Computed values

amorphous SiO2 with 4.1 OH per nm², HfCl4 adsorbed on a full inhibitor layer of 2,2,6,6-tetramethyl-3,5-heptanedione (enol) (bound by Hthd + OH* → C11H19O2* + H2O; 1.4 per nm²), less one molecule per cell,, 1.45 nm² cell; transition-state theory on ωB97M-V//r2SCAN+rVV10 (remark: not checked against measurements; one patch of a glass that a learned potential made; the slab has a lower form; with estimated vibrations); Arrhenius activation energy of molecular desorption (250 °C): 1.58 eV; log10 of the rate constant of molecular desorption in s⁻¹ (150 °C): -1.1; log10 of the rate constant of molecular desorption in s⁻¹ (250 °C): 2.5; log10 of the rate constant of molecular desorption in s⁻¹ (350 °C): 4.9
hydroxylated m-ZrO<sub>2</sub>(-111) slab carrying 4.5 bridging OH per nm², (1-ethyl-1,4-cyclohexadiene)(ethylbenzene)ruthenium adsorbed, 1.33 nm² cell; transition-state theory on rev-vdW-DF2//r2SCAN+rVV10 (remark: not checked against measurements); Arrhenius activation energy of molecular desorption (250 °C): 0.78 eV; log10 of the rate constant of molecular desorption in s⁻¹ (150 °C): 9.0; log10 of the rate constant of molecular desorption in s⁻¹ (250 °C): 10.8; log10 of the rate constant of molecular desorption in s⁻¹ (350 °C): 12.0; log10 of the rate constant of molecular desorption in s⁻¹ (450 °C): 12.8
bare W(110), bis(ethylbenzene)molybdenum adsorbed, 1.13 nm² cell; transition-state theory on optB88-vdW//r2SCAN+rVV10 (remark: not checked against measurements; a lower, reacted state exists; a structure isn't fully relaxed; crowded by its periodic images; the adsorbed molecule has a nearly broken bond); Arrhenius activation energy of molecular desorption (250 °C): 3.92 eV; log10 of the rate constant of molecular desorption in s⁻¹ (150 °C): -28.8; log10 of the rate constant of molecular desorption in s⁻¹ (250 °C): -19.8; log10 of the rate constant of molecular desorption in s⁻¹ (350 °C): -13.8; log10 of the rate constant of molecular desorption in s⁻¹ (450 °C): -9.4
amorphous HfO2 with 6.7 OH per nm², tetrakis(tert-butoxo)hafnium adsorbed on a full inhibitor layer of butanethiol (bound by BuSH + OH* → C4H9S* + H2O; 3.3 per nm²), 1.19 nm² cell; transition-state theory on HSE06-D3(BJ)//r2SCAN+rVV10 (remark: not checked against measurements; crowded by its periodic images; one patch of a glass that a learned potential made; with estimated vibrations); Arrhenius activation energy of molecular desorption (250 °C): 1.00 eV; log10 of the rate constant of molecular desorption in s⁻¹ (150 °C): 8.9; log10 of the rate constant of molecular desorption in s⁻¹ (250 °C): 11.2; log10 of the rate constant of molecular desorption in s⁻¹ (350 °C): 12.8
amorphous Al<sub>2</sub>O<sub>3</sub> with 7.2×10¹⁴ OH/cm², bis(tert-butylimido)bis(dimethylamido)molybdenum adsorbed on a full inhibitor layer of ethanol (bound by EtOH + OH* → C2H5O* + H2O; 5.4 per nm²), 1.11 nm² cell; transition-state theory on HSE06-D3(BJ)//r2SCAN+rVV10 (remark: not checked against measurements; crowded by its periodic images; one patch of a glass that a learned potential made; the slab has a lower form; with estimated vibrations); Arrhenius activation energy of molecular desorption (250 °C): 0.76 eV; log10 of the rate constant of molecular desorption in s⁻¹ (150 °C): 10.6; log10 of the rate constant of molecular desorption in s⁻¹ (250 °C): 12.4
amorphous Si3N4 with 4.3 NH2 and 4.3 NH per nm², tricarbonyl(trimethylenemethane)ruthenium adsorbed on a full inhibitor layer of HCOOH (bound by HCOOH + NH2* → CHO2* + NH3; 4.3 per nm²), less one molecule per cell,, 1.16 nm² cell; transition-state theory on ωB97M-V//r2SCAN+rVV10 (remark: not checked against measurements; one patch of a glass that a learned potential made; the slab has a lower form; with estimated vibrations); Arrhenius activation energy of molecular desorption (250 °C): 0.57 eV; log10 of the rate constant of molecular desorption in s⁻¹ (150 °C): 10.8; log10 of the rate constant of molecular desorption in s⁻¹ (250 °C): 12.1; log10 of the rate constant of molecular desorption in s⁻¹ (350 °C): 12.9
clean Mo(110) surface, (diisopropylamino)silane adsorbed on a full inhibitor layer of aniline (bound by aniline → C6H6N* + ½ H2; 2.6 per nm²), less one molecule per cell,, 1.54 nm² cell; transition-state theory on r2SCAN+rVV10 (remark: not checked against measurements; with estimated vibrations); Arrhenius activation energy of molecular desorption (250 °C): 3.60 eV; log10 of the prefactor of molecular desorption in s⁻¹ (250 °C): 18.7; log10 of the rate constant of molecular desorption in s⁻¹ (150 °C): -24.2; log10 of the rate constant of molecular desorption in s⁻¹ (250 °C): -15.9; log10 of the rate constant of molecular desorption in s⁻¹ (350 °C): -10.4
clean Ru(0001) surface, tricarbonyl(2,3-dimethylbutadiene)ruthenium adsorbed on a full inhibitor layer of aniline (bound by aniline → C6H6N* + ½ H2; 1.9 per nm²), less one molecule per cell,, 1.57 nm² cell; transition-state theory on optB88-vdW//r2SCAN+rVV10 (remark: not checked against measurements; with estimated vibrations); Arrhenius activation energy of molecular desorption (250 °C): 3.48 eV; log10 of the rate constant of molecular desorption in s⁻¹ (150 °C): -21.6; log10 of the rate constant of molecular desorption in s⁻¹ (250 °C): -13.7; log10 of the rate constant of molecular desorption in s⁻¹ (350 °C): -8.3
clean Cu(111) surface, ethanethiol adsorbed, 0.88 nm² cell; transition-state theory on rev-vdW-DF2//r2SCAN+rVV10 (remark: this method missed its lab check on desorption); Arrhenius activation energy of molecular desorption (250 °C): 0.64 eV; log10 of the rate constant of molecular desorption in s⁻¹ (150 °C): 8.6; log10 of the rate constant of molecular desorption in s⁻¹ (250 °C): 10.1; log10 of the rate constant of molecular desorption in s⁻¹ (350 °C): 11.1; log10 of the rate constant of molecular desorption in s⁻¹ (450 °C): 11.8
amorphous WO<sub>3</sub> with 4.1 OH/nm² (model of the native oxide on W), MoCl5 adsorbed on a full inhibitor layer of butanethiol (bound by BuSH + OH* → C4H9S* + H2O; 4.1 per nm²), less one molecule per cell,, 1.46 nm² cell; transition-state theory on optB88-vdW//r2SCAN+rVV10 (remark: not checked against measurements; one patch of a glass that a learned potential made; with estimated vibrations); Arrhenius activation energy of molecular desorption (400 °C): 1.45 eV; log10 of the rate constant of molecular desorption in s⁻¹ (250 °C): 3.3; log10 of the rate constant of molecular desorption in s⁻¹ (400 °C): 6.4; log10 of the rate constant of molecular desorption in s⁻¹ (550 °C): 8.4
pristine TiN(100), bis(ethylcyclopentadienyl)ruthenium adsorbed on a full inhibitor layer of hexamethyldisilazane (bound by SiMe3(NHSiMe3) → Si2C6H18N* + ½ H2; 1.7 per nm²), 1.78 nm² cell; transition-state theory on rev-vdW-DF2//r2SCAN+rVV10 (remark: not checked against measurements; its electronic state is in doubt; with estimated vibrations); Arrhenius activation energy of molecular desorption (250 °C): 0.78 eV; log10 of the rate constant of molecular desorption in s⁻¹ (150 °C): 8.9; log10 of the rate constant of molecular desorption in s⁻¹ (250 °C): 10.7; log10 of the rate constant of molecular desorption in s⁻¹ (350 °C): 11.9